{"compound": "amorphous InGaZnO4 of low density (4.75 g/cm³)", "system": "O atom (bonded to 2 In and 2 Zn; 2.95 Å from the defect) at an O vacancy holding one H (charge -1; as H on metal; the missing O was bonded to 2 In, 1 Ga and 1 Zn; nearest metals Ga at 1.7 Å, Zn at 2.6 Å, In at 2.6 Å, In at 3.0 Å and Zn at 3.4 Å)", "method": "LAK on r2SCAN geometries", "remark": "such values missed their lab check; a learned potential made the glass; it may ionize in a larger cell; metals trap two of the electrons, and in HSE06 such forms are almost never as stable as charge +1; includes a lasting rearrangement of the glass", "¹⁷O quadrupole coupling constant (C_Q) [MHz]": 2.38}